{"formula": "amorphous SiO2 with 4.1 OH per nm²", "case": "reaction Ru(tmm)(CO)3 → Ru(tmm)(CO)2* + CO (Ru(tmm)(CO)3 = tricarbonyl(trimethylenemethane)ruthenium) at a full inhibitor layer of methanesulfonic acid (bound by MeSO3H + OH* → CH3SO3* + H2O; 3.4 per nm²), 1.45 nm² cell, gas at 10 Pa", "xc": "transition-state theory on HSE06-D3(BJ)//r2SCAN+rVV10", "remark": "not checked against measurements; from a constrained structure, not a true saddle; one patch of a glass that a learned potential made; the constraint may raise the top; the slab has a lower form; with estimated vibrations", "log10(net TOF / s⁻¹) at 150 °C, without competing reactions": -33.8, "log10(net TOF / s⁻¹) at 250 °C, without competing reactions": -27.7, "log10(net TOF / s⁻¹) at 350 °C, without competing reactions": -23.5}